{"compound": "Fe₂Co₂BAs₂", "space_group": "I4/m, no. 87", "method": "r2SCAN meta-GGA", "bulk modulus [GPa]": 115}
{"compound": "thorium telluride (ThTe₂)", "space_group": "P6̄2m, no. 189", "method": "r2SCAN+rVV10", "bulk modulus [GPa]": 71}
{"compound": "BaGa2Te4", "space_group": "P4/nbm", "method": "r2SCAN+rVV10", "bulk modulus [GPa]": 26}
{"compound": "Zr-Nb-Al compound Zr₃NbAl₂", "space_group": "P3̄m1, no. 164", "method": "r2SCAN meta-GGA", "bulk modulus [GPa]": 118}
{"compound": "inverse spinel CuGa₂O₄", "space_group": "Imma, no. 74", "method": "r2SCAN+U+rVV10", "bulk modulus [GPa]": 207}
{"compound": "LiIrCuZn3", "space_group": "P3m1", "method": "r2SCAN meta-GGA", "bulk modulus [GPa]": 127}
{"compound": "KLa₃S₂F₆", "space_group": "P4mm, no. 99", "method": "r2SCAN meta-GGA", "bulk modulus [GPa]": 69}
{"compound": "hafnium gold nitride (Hf₁₁Au₆N₆)", "space_group": "Cmcm, no. 63", "method": "r2SCAN meta-GGA", "bulk modulus [GPa]": 199}
{"compound": "inverse perovskite Sr₃GeO", "space_group": "Pnma, no. 62", "method": "r2SCAN+rVV10", "bulk modulus [GPa]": 51}
{"compound": "LaAgOTe", "space_group": "P4/nmm", "method": "r2SCAN+rVV10", "bulk modulus [GPa]": 71}
{"compound": "Rh2Ge3Te3", "space_group": "P1", "method": "r2SCAN+rVV10", "bulk modulus [GPa]": 99}
{"compound": "CsTi10Ge10Sb10", "space_group": "I4/mmm", "method": "r2SCAN+rVV10", "bulk modulus [GPa]": 91}